Calculated properties

With r2SCAN+rVV10, we obtain for RaTe in Fm-3m a net magnetization of 0.00 μB/atom.
Calculations on Zr2NiAl3 in R-3m with r²SCAN yield a net magnetization of 0.00 μB/atom.
With r²SCAN, we obtain for TaNb2O6 in P-42_1m (remark: the magnetic order is undecided) a net magnetization of 0.00 μB/atom.
Calculations on Ti2GeO6 in P-1 with r²SCAN yield a net magnetization of 0.00 μB/atom.
Calculations on La2Al2O in Fd-3m with r²SCAN yield a net magnetization of 0.00 μB/atom.
With r2SCAN+rVV10, we obtain for Cs2Sc6Se6S3 in P-31m a net magnetization of 0.00 μB/atom.
Calculations on Ca6Ni8Cu8Si7H in Fm-3m with r²SCAN yield a net magnetization of 0.00 μB/atom.
Calculations on CsSc12In11Ta4Se36 in P-1 with r2SCAN+rVV10 yield a net magnetization of 0.00 μB/atom.
Calculations on CaAl4SiN6 in P2_1 with r²SCAN yield a net magnetization of 0.00 μB/atom.
Calculations on Lu2NiSn6 in Cmmm with r²SCAN yield a net magnetization of 0.00 μB/atom.
Calculations on Co18Pt6Cu3Si in P-3m1 with r²SCAN (remark: the magnetic order is undecided) yield a net magnetization of 1.28 μB/atom.
With r2SCAN+rVV10, we obtain for AlB2-type MgB2 in P6/mmm a net magnetization of 0.00 μB/atom.